DFT results

With r2SCAN molecular dynamics, we obtain for the recoil ejection of SiF from the surface of (100) face of silicon, 2×1 reconstructed and covered with one hydrogen per dimer atom, after 3.4 hydrogen atoms per square nanometer are swapped for fluorine (single trajectory, recoil energy 8.689 eV, whole SiF group kicked along the outward surface normal, 3 Si–Si bonds to the surface, group's Si atom 1.51 Å below the topmost atom, 1.18 nm² cell, 0 K) an out-of-plane translational kinetic energy of the SiF group at time 8.8 fs of 7.70 eV, an out-of-plane translational kinetic energy of the SiF group at time 19.3 fs of 5.39 eV, an out-of-plane translational kinetic energy of the SiF group at time 29.8 fs of 3.58 eV, an out-of-plane translational kinetic energy of the SiF group at time 44.8 fs of 2.54 eV, an out-of-plane translational kinetic energy of the SiF group at time 61.3 fs of 2.02 eV and an out-of-plane translational kinetic energy of the SiF group at time 79.3 fs of 1.48 eV.